compound; system; method; (4+/3+) level relative to the valence band maximum [eV]; (4+/3+) level's depth below the conduction band minimum [eV]
anosovite-type Ta3N5; substitutional P impurity at the Ta site (P_Ta), 8f lattice site located at 0, 0.13, 0.56; DD-RSH-CAM; 1.09; 1.27